WPd2(001) surface [Immm] | DFT (PBEsol) | work function 5.21 eV